- orthorhombic YTeCl (Pmmn): HSE06+D3 calculated E_g^dir 2.09 eV, theoretical density 4.44 g cm⁻³, energy above the convex hull of competing phases 74 meV per atom